Simulation summary

Task: estimate the DFT (r2SCAN) result for roquesite (CuInS2) (+1% biaxial strain in the (001) plane).
Answer: lowest Γ-point phonon frequency excluding acoustic modes (imaginary reported as negative) 71.90 cm^-1

Q: What does hybrid DFT (HSE06) give for AgInGa4S4Se4 (P-42m) (+1.5% shear strain between [110] and [001])?
A: The lowest Γ-point phonon frequency excluding acoustic modes (imaginary reported as negative) is 41.03 cm^-1.

Q: What does DFT (r2SCAN) give for NiSi2P3 (Imm2) (+2% uniaxial strain along [100])?
A: The lowest Γ-point phonon frequency excluding acoustic modes (imaginary reported as negative) is 141.3 cm^-1.

Task: estimate the rVV10 result for S (Cmcm) (remark: doubtful: it relaxed to a cell whose proportions differ from the given one's by over 8%).
Answer: lowest Γ-point phonon frequency excluding acoustic modes (imaginary reported as negative) 64.03 cm^-1